Calculated properties

Compound; Space group; Case; Theory; Result
HfPd2P2; P-3m1; -; HSEsol; DOS within ~0.2 eV of E_F 0.514 states/eV per atom
Sc3Zn2Ga; P4/mmm; -; DFT-HSE06; DOS within ~0.2 eV of E_F 0.496 states/eV per atom
TiNi2Ge; P6_3/mmc; with the lattice vectors of ZrNi2Ge; DFT-r2SCAN; DOS within ~0.2 eV of E_F 0.839 states/eV per atom
LaCu2Si; R-3m; with the lattice vectors of LaNi2Si; PBEsol+SOC; DOS within ~0.2 eV of E_F 0.586 states/eV per atom
LaPt2Al; R-3m; -; rSCAN; "DOS within ~0.2 eV of E_F 0.539 states/eV per atom; Fermi-surface average of v_F 5.440 10⁵ m/s"
IrAg3; Cmmm; with the lattice vectors of IrRh3; DFT-PBEsol; "DOS within ~0.2 eV of E_F 0.570 states/eV per atom; Fermi-surface average of v_F 5.040 10⁵ m/s; polarization-averaged intraband plasma energy 6.581 eV; ⟨ρλ⟩ (orientational average) 7.881 10⁻¹⁶ Ω m²"
NbWMoC3; Amm2; -; LAK; DOS within ~0.2 eV of E_F 0.491 states/eV per atom
Ti2NiAg; Fm-3m; on the lattice of Sc2NiAg; SCAN; "DOS within ~0.2 eV of E_F 0.721 states/eV per atom; Fermi-surface average of v_F 3.013 10⁵ m/s; spin polarization P close to the Fermi level -0.95 %; highest spin magnetic moment among all atomic sites 0.791 μB"